Computed values

We ran hybrid DFT (HSE06) on Sc in place of Ti at the interface of TiSi(101) on Si(001) (1.69×10¹⁴ per cm²) (remark: an idealized interface; the same calculation in r2SCAN failed its lab check) and found that its electron Schottky barrier height is 0.59 eV and its Schottky barrier height for holes is 0.57 eV.
We ran r2SCAN with HSE06 band edges on AlN(10-10) with a NiAl overlayer (remark: this method failed its lab check) and found that its E<sub>c</sub> − E<sub>F</sub> at the interface is 2.76 eV and its E<sub>F</sub> − E<sub>v</sub> at the interface is 2.85 eV.
When C49-TiSi<sub>2</sub>(021)/Si(110) interface with interstitial H (1.19 × 10¹⁴ atoms per square centimeter) is calculated with hybrid DFT (HSE06) (remark: an idealized interface; the same calculation in r2SCAN failed its lab check), the electron Schottky barrier height is 0.45 eV and the Schottky barrier height for holes is 0.70 eV.
We ran r2SCAN+rVV10 with HSE06 band edges on the MAX-phase Ti<sub>2</sub>AlN(0001)/rock-salt MgO(100) interface (remark: this method failed a lab check: a barrier's change between two metals on one substrate) and found that its E<sub>c</sub> − E<sub>F</sub> at the interface is 2.52 eV and its E<sub>F</sub> − E<sub>v</sub> at the interface is 4.17 eV.
We ran r2SCAN+rVV10 with HSE06 band edges on the tetragonal Mo<sub>5</sub>Si<sub>3</sub>(100)/wurtz-stannite AgCd<sub>2</sub>GaS<sub>4</sub>(100) interface (remark: this method failed a lab check: a barrier's change between two metals on one substrate) and found that its E<sub>c</sub> − E<sub>F</sub> at the interface is 0.21 eV and its E<sub>F</sub> − E<sub>v</sub> at the interface is 2.01 eV.
When the orthorhombic CuTe(001)/c-BN(110) interface is calculated with r2SCAN+rVV10 with HSE06 band edges (remark: this method failed a lab check: a barrier's change between two metals on one substrate), the E<sub>c</sub> − E<sub>F</sub> at the interface is 2.69 eV and the E<sub>F</sub> − E<sub>v</sub> at the interface is 3.11 eV.
When CdS(0001) with an ErS overlayer is calculated with r2SCAN with HSE06 band edges (remark: this method failed its lab check; 4f levels left out), the E<sub>c</sub> − E<sub>F</sub> at the interface is -0.37 eV and the E<sub>F</sub> − E<sub>v</sub> at the interface is 2.53 eV.
When the hexagonal Tb(0001)/trigonal CuScS<sub>2</sub>(11-20) interface is calculated with r2SCAN+rVV10 with HSE06 band edges (remark: this method failed a lab check: a barrier's change between two metals on one substrate; 4f levels left out), the E<sub>c</sub> − E<sub>F</sub> at the interface is 0.37 eV and the E<sub>F</sub> − E<sub>v</sub> at the interface is 1.48 eV.
We ran r2SCAN+rVV10 with HSE06 band edges on Pb(111) bonded to KBr(001) and found that its E<sub>c</sub> − E<sub>F</sub> at the interface is 2.58 eV.
When Si(111) with a PtSb overlayer is calculated with r2SCAN with HSE06 band edges (remark: this method failed its lab check), the E<sub>c</sub> − E<sub>F</sub> at the interface is 0.72 eV and the E<sub>F</sub> − E<sub>v</sub> at the interface is 0.40 eV.
We ran r2SCAN with HSE06 band edges on Pd2Ga on InGaP2(110) (remark: this method failed its lab check) and found that its E<sub>c</sub> − E<sub>F</sub> at the interface is 0.86 eV and its E<sub>F</sub> − E<sub>v</sub> at the interface is 0.88 eV.
When the tetragonal MnIr(110)/fergusonite GdNbO<sub>4</sub>(010) interface is calculated with r2SCAN+rVV10 with HSE06 band edges (remark: this method failed a lab check: a barrier's change between two metals on one substrate; 4f levels left out), the E<sub>c</sub> − E<sub>F</sub> at the interface is 0.84 eV and the E<sub>F</sub> − E<sub>v</sub> at the interface is 4.34 eV.